Calculated properties

| Crystal | Symmetry | Case | Functional | Remark | Result | experiment |
|---|---|---|---|---|---|---|
| GdCuO2 | P63/mmc | at 1.5 GPa | GGA-PBEsol | - | largest atomic spin magnetic moment 6.839 Bohr magnetons | - |
| trigonal CoMn9Pt2 | P-3m1 | - | HSE | not the ground state; doubtful: the run may have ended in a false, metastable or unconverged electronic or spin state | largest atomic spin magnetic moment 3.760 Bohr magnetons | - |
| Sr2MoH2 | Fmmm | - | r²SCAN | doubtful: two programs disagree under PBEsol | largest atomic spin magnetic moment 4.221 Bohr magnetons | - |
| orthorhombic Co3CuTi4 | Pmmm | [100]–[010] shear strain: +4.5% | PBEsol+SOC | doubtful: the result may owe much to the strain of another method's geometry | largest atomic spin magnetic moment 0.634 Bohr magnetons | - |
| trigonal As6C6Mn2Ru | P-31m | - | LAK | - | largest atomic spin magnetic moment 4.236 Bohr magnetons | - |
| rhombohedral CsF6Os | R-3m | - | TM | - | largest atomic spin magnetic moment 2.213 Bohr magnetons | - |
| trigonal Ba3CaFe2O9 | P-3m1 | - | rMS-RPBEl | - | largest atomic spin magnetic moment 2.291 Bohr magnetons | - |
| orthorhombic Mn7S3Te4 | Imm2 | at the lattice parameters of Zn7S3Te4 | HISS | - | largest atomic spin magnetic moment 4.623 Bohr magnetons | - |
| tetragonal Cu2MnSe4Si | I-42m | at the lattice parameters of Cu2CdSiSe4 | PBEsol+U+SOC | - | largest atomic spin magnetic moment 4.548 Bohr magnetons; largest single-atom μ_orb (magnitude) 0.007 Bohr magnetons | - |
| MgMnCu4Si2S8 | Pm | - | mBJ | - | largest atomic spin magnetic moment 4.265 Bohr magnetons | - |
| cubic F6MnTi | Fm-3m | - | TPSS | - | largest atomic spin magnetic moment 4.583 Bohr magnetons | - |
| Cr2S3 | R-3c | - | GGA-PBEsol | - | largest atomic spin magnetic moment 2.764 Bohr magnetons | Cr2S3 (β, R-3): ordered moment 1.72 μB (for Cr, 4.2 K, Cr I site) |
| trigonal F6NiSn2 | P-3 | - | LDA+U | - | largest atomic spin magnetic moment 1.798 Bohr magnetons | - |
| cubic Ba2O6RuTl | Fm-3m | at the lattice parameters of Ba2RuAlO6 | GGA-PBEsol | - | largest atomic spin magnetic moment 1.540 Bohr magnetons | - |
| triclinic Cs3CuF6 | P-1 | pressure: 6 GPa | r²SCAN+D3(BJ)-ATM | - | largest atomic spin magnetic moment 1.228 Bohr magnetons | - |
| orthorhombic Cl4O4Sc3V | Fmm2 | - | r²SCAN+SOC | - | largest atomic spin magnetic moment 1.844 Bohr magnetons; largest single-atom μ_orb (magnitude) 0.023 Bohr magnetons | - |